DFT results

the reaction AlF* + H* → Al* + HF* on Ir(111); rev-vdW-DF2 (remark: this method missed its lab check; a lower minimum lies just before the saddle; no saddle was found on the path; the top lies below the separated reactants or products); energy of the proposed path's top above the separately adsorbed reactants 2.35 eV
*CH₃C(O)O + *O → *CH₂C(O)O + *OH on Cu(111); RPBE//rev-vdW-DF2 (remark: no saddle was found on the path); energy of the proposed path's top above the separately adsorbed reactants 1.30 eV
elementary step H₂O(ads) + Cl(ads) → HCl(ads) + OH(ads) on the Si-terminated (111) surface of CoSi₂; RPBE//rev-vdW-DF2 (remark: a lower minimum lies just before the saddle; no saddle was found on the path; the top lies below the separated reactants or products); energy of the proposed path's top above the separately adsorbed reactants 0.13 eV
AlH₃Br* + TiBr₃* -> TiHBr₃* + AlH₂Br* on Al-terminated Al₃Ti (110); optB88-vdW//rev-vdW-DF2 (remark: the same calculation in rev-vdW-DF2 missed its lab check; the program warned about an electronic state; no saddle was found on the path); energy of the proposed path's top above the separately adsorbed reactants 0.20 eV
Rh(111) surface reaction H* + ZnCl* → HCl* + Zn*; r²SCAN+rVV10//rev-vdW-DF2 (remark: the same calculation in rev-vdW-DF2 missed its lab check; no saddle, and the path may rise further; the slab's lower magnetic state isn't used); energy of the proposed path's top above the separately adsorbed reactants 1.54 eV
reaction of adsorbed HI with adsorbed O to give adsorbed OH and adsorbed I on the (110) surface of CoAl terminated by both Al and Co; rev-vdW-DF2 (remark: this method missed its lab check; no saddle was found on the path); energy of the proposed path's top above the separately adsorbed reactants 0.09 eV
formation of PtF₅* and SiH₃F* from PtF₆* and SiH₃* on the Si-terminated (011) facet of PtSi (unit cell with b < a < c); RPBE//rev-vdW-DF2 (remark: no saddle, as the path falls straight to the products; further bonds break past the saddle); energy of the proposed path's top above the separately adsorbed reactants 0.70 eV
reaction step from MoO₂I₂* and BH₂* to MoO₂I* and BH₂I* on the Mo(110) facet; optB88-vdW//rev-vdW-DF2 (remark: the same calculation in rev-vdW-DF2 missed its lab check; no saddle, and the path may rise further; a reactant or product has no intact minimum); energy of the proposed path's top above the separately adsorbed reactants 1.47 eV